DFT results

Crystal; Space group; Theory; DOS within ~0.2 eV of EF [states/eV per atom]
Mg5Pd; P4/mmm; SCAN; 0.326
In3GaP4; R-3m, #166; GGA-PBEsol; 0.510